Mn6Fe2Co in No. 11 | r2SCAN | bulk modulus B 99 GPa
PrMg3Ni in No. 65 | r2SCAN | bulk modulus B 50 GPa
body-centered cubic strontium | r2SCAN+rVV10 | bulk modulus B 12 GPa; vs experimental value: Sr (Fm-3m): bulk modulus = 11.61 GPa
Li2Ba2Zn15 in R-3m | r2SCAN+rVV10 | bulk modulus B 62 GPa
ordered MgSiAs1.5P0.5 in No. 5 | r2SCAN+rVV10 | bulk modulus B 70 GPa
Zr5TcZn4 in No. 123 | r2SCAN | bulk modulus B 123 GPa
LiGeSbSe3 in No. 156 | r2SCAN+rVV10 | bulk modulus B 45 GPa
KRu2Sb2 in No. 139 | r2SCAN+rVV10 | bulk modulus B 49 GPa
LaCu7O12 in No. 204 | r2SCAN+U | bulk modulus B 198 GPa
ThPtAl4 in No. 63 | r2SCAN | bulk modulus B 110 GPa
trivanadium tetrasulfide in No. 12 | r2SCAN | bulk modulus B 84 GPa
Sm3TaO7 in C2221 | r2SCAN | bulk modulus B 145 GPa
Y4TiN4 in No. 166 | r2SCAN | bulk modulus B 125 GPa
Y7Au3 in No. 186 | r2SCAN | bulk modulus B 59 GPa
Ta5Si3N in No. 193 | PBEsol | bulk modulus B 241 GPa
K2Pt3SnSe6 in No. 164 | r2SCAN+rVV10 | bulk modulus B 30 GPa
KPd2Hg3 in No. 191 | r2SCAN | bulk modulus B 54 GPa
Pd15P2 in No. 148 | r2SCAN+rVV10 | bulk modulus B 174 GPa
Ca3AlN in No. 221 | r2SCAN | bulk modulus B 54 GPa
Sc15IrMo8O48 in No. 42 | r2SCAN | bulk modulus B 198 GPa
In2Te2S in R3m | r2SCAN+rVV10 | bulk modulus B 28 GPa
MgGe4V2O12 in No. 1 | r2SCAN+U | bulk modulus B 109 GPa
BaB2Se6 in No. 64 | r2SCAN+rVV10 | bulk modulus B 31 GPa
Pb2As2Te5 in No. 164 | r2SCAN+rVV10 | bulk modulus B 39 GPa
ZnGa2SiN4 in No. 121 | r2SCAN | bulk modulus B 207 GPa
Gd3AlO in Pm-3m | r2SCAN+rVV10 | bulk modulus B 87 GPa
Ag2BeSnTe4 in I-42m | r2SCAN+rVV10 | bulk modulus B 48 GPa
brookite TiO2 in Pbca | r2SCAN | bulk modulus B 215 GPa; vs experimental value: TiO2 (phase not stated): bulk modulus = 203 GPa (isothermal, Birch-Murnaghan fit with K' fixed at 4.0, static compression X-ray diffraction)
Zr3Sn4Sb2 in C2 | r2SCAN | bulk modulus B 96 GPa
Ca7ZnV8O16 in C2/m | r2SCAN | bulk modulus B 154 GPa
TiVCu2 in No. 129 | r2SCAN | bulk modulus B 156 GPa
Tm4Rh7Ge6 in No. 229 | r2SCAN | bulk modulus B 154 GPa